Formula, Space group, Functional, Remark, ΔHf [eV/atom]
InAuNCl, R3m, PET-OMat-S (machine-learned potential), doubtful: it includes the strain energy of another functional's geometry, 0.24